crystal	case	theory	remark	result
a-SiO$_{2}$ slab with 4.1 surface OH per nm²	reaction O-H* + HfCp2Me2 → O-Hf(C5H5)2Me* + CH4 (HfCp2Me2 = bis(cyclopentadienyl)dimethylhafnium), 1.45 nm² surface unit cell, gas-phase pressure of 10 Pa	transition-state theory on rev-vdW-DF2//r2SCAN+rVV10	not checked against measurements; one patch of a glass that a learned potential made; the slab has a lower form	Arrhenius activation energy of desorption of the gaseous product (250 °C) 0.04 eV; log10 of the rate constant of desorption of the gaseous product in s⁻¹ (250 °C) 12.2
a-HfO$_{2}$ slab with 6.7 surface OH per nm²	reaction O-H* + GeH4 → O-GeH3* + H2, 1.19 nm² surface unit cell, gas-phase pressure of 10 Pa	transition-state theory on ωB97M-V//r2SCAN+rVV10	not checked against measurements; one patch of a glass that a learned potential made	Arrhenius activation energy of desorption of the gaseous product (250 °C) 0.02 eV; log10 of the rate constant of desorption of the gaseous product in s⁻¹ (250 °C) 12.6
a-Al$_{2}$O$_{3}$ slab with 7.2 surface OH per nm²	reaction [C2H5O]* + MoCl5 → Cl* + [C2H5O]MoCl4 at a full inhibitor layer of ethanol (bound by EtOH + OH* → C2H5O* + H2O; 5.4 per nm²), 1.11 nm² surface unit cell, gas-phase pressure of 10 Pa	transition-state theory on HSE06-D3(BJ)//r2SCAN+rVV10	not checked against measurements; in the adsorbed product the ligand only bridges to the surface; one patch of a glass that a learned potential made; the slab has a lower form; with estimated vibrations	Arrhenius activation energy of desorption of the gaseous product (400 °C) 1.30 eV; log10 of the rate constant of desorption of the gaseous product in s⁻¹ (400 °C) 11.2
non-crystalline Si$_{3}$N$_{4}$ with 4.3 surface NH$_{2}$ and 4.3 surface NH per square nanometer	reaction N-H* + SiMe(NMe2)3 → N-SiMe(NMe2)2* + HNMe2 (SiMe(NMe2)3 = tris(dimethylamino)(methyl)silane), 1.16 nm² surface unit cell, gas-phase pressure of 10 Pa	transition-state theory on HSE06-D3(BJ)//r2SCAN+rVV10	not checked against measurements; its edge-sharing tetrahedra may be unusually reactive; one patch of a glass that a learned potential made; the slab has a lower form	Arrhenius activation energy of desorption of the gaseous product (250 °C) 0.38 eV; log10 of the rate constant of desorption of the gaseous product in s⁻¹ (250 °C) 12.5